Simulation summary

r2SCAN+rVV10 gives a surface Ge atom (bonded to H and 2 Ge, and to C of the adsorbate; 0.1 Å above the adsorbate-free surface's top heavy atom) beside reacted CF2 (inserted into a surface Ge-Si bond) on (2×1)-reconstructed Si0.5Ge0.5(100) with each dimer atom capped by a single H (surface concentration Γ = 0.82 nm⁻²) (remark: one random arrangement of the alloy; other products may be lower) a bond length d(Ge-H) of 1.54 Å, a shortest Ge–Ge bond length of 2.42 Å, a largest bonded Ge–Ge distance of 2.43 Å and a substrate–adsorbate bond distance d(Ge–C) of 2.03 Å.
r2SCAN+rVV10 gives a Ge atom (bonded to 2 H, and to 3 Cu of the surface) of intact adsorbed GeH2 on clean Cu(111) (surface concentration Γ = 1.14 nm⁻²) (remark: at best metastable, as a reacted form is lower) a bond length d(Ge-H) of 1.73 Å, a shortest Ge(adsorbate)–Cu(surface) bond length of 2.41 Å, a maximum bond length r_max(Ge–Cu_surf) of 2.55 Å and a height along the surface normal, measured from the adsorbate-free slab's topmost heavy atom of 2.0 Å.